1. Mg4BiSe2Cl (I4/mmm): r2SCAN meta-GGA mean atomic volume 22.4 Å³ per atom
2. HfZrRuCo (F-43m): optB88-vdW mean atomic volume 16.6 Å³ per atom
3. Sr2MnO3 (C2/c): r2SCAN meta-GGA (remark: not the ground state) mean atomic volume 15.6 Å³ per atom
4. ordered Cd0.6Hg0.4S (Imm2, no. 44): DFT-LDA mean atomic volume 24.4 Å³ per atom